| Crystal | Space group | Case | Functional | Density of states within about 0.4 eV of the Fermi level [states/eV per atom] |
|---|---|---|---|---|
| NbTi5Si6 | Immm | - | HSE | 0.415 |
| Ag$_{3}$Cu | P$\bar{6}$m2 | platinum substituting for copper, 1 in every 9 substituted | HSE | 0.239 |